MS2 predicts that TlCr5Se8 in C2/m has a Cr spin magnetic moment ms of 2.70 Bohr magnetons. In the lab, HgCr2S4 (Fd-3m) shows an ordered moment of 2.71 μB (for Cr, 4.2 K). revPBE predicts that spinel HgCr2S4 has a Cr spin magnetic moment ms of 2.76 Bohr magnetons. B3LYP gives Cr3Si in Pm-3n a Cr spin magnetic moment ms of 3.20 Bohr magnetons.